First-principles data

BaTi2Ir2 (space group I4/mmm)
functional: DFT (PBEsol)
lowest q = 0 optical phonon frequency ν_opt (minus sign if imaginary): 96.59 cm^-1